DFT results

At the r2SCAN+rVV10 level, an I atom (bonded to Si; accepting an H bond from O; one of 3 alike) of intact adsorbed SiI4 on amorphous HfO$_{2}$ bearing 6.7 OH groups per square nanometer (adsorption density 0.84 nm⁻²) (remark: one small patch, and a learned potential made the glass; at best metastable, as a reacted form is lower) shows a d(I–Si) of 2.69 Å, an accepted H-bond length (H···acceptor, O donor) of 2.88 Å and a Δz above the uppermost heavy atom of the adsorbate-free surface of 0.5 Å.